DFT results

When trigonal RhBa₂ in P-3m1 is calculated with DFT (r2SCAN), the near-Fermi-level density of states (DOS, window half-width ≈ 0.4 eV) is 0.603 states/eV per atom.